Simulation summary

We ran EAM (force field) on the Ag3Pt(111) surface [Pm-3m] (4.6 Å film) and found that its E_surf is 1.2 J m-2.
When In2AlP2As [I-4m2] is calculated with DFT (PBEsol), the volume per atom is 24 Å3/atom.
When BaSrTi2O6 [Fm-3m] is calculated with r2SCAN meta-GGA, the volume per atom is 12 Å3/atom.
We ran DFT (PBEsol) on the (010) surface of YSc2In2N5 [Immm] (9.3 Å film) and found that its mean NN distance is 2.248 angstrom, its film thickness (nucleus to nucleus) is 7.171 angstrom and its min. internuclear distance is 2.192 angstrom.
We ran AM05 on the MoWSi4(110) surface [C2/m] (11.8 Å film) and found that its density of states N(E) averaged over approximately EF ± 0.2 eV is 0.430 states/eV per atom.
We ran DFT-LDA on a two-dimensional crystal of NbVS4 [Pm] (2 layers) and found that its density of states N(E) averaged over approximately EF ± 0.2 eV is 0.864 states/eV per atom, its spin polarization ratio near the Fermi energy is -13.60 % and its max. atomic spin moment ms is 0.470 μB.
We ran PBE+D3(BJ) on an iodine-on-selenium substitution in MoTaS2Se2 [P-6m2] (1 in 8) and found that its substitution energy is 0.4 eV.
We ran PET-OMat-S (machine-learned potential) on a neutral potassium vacancy (site 2 of 2) in Ca2K3SbO6 [Fddd] (24-atom cell, from the pure elements) and found that its defect formation enthalpy ΔHf is 2.7 eV.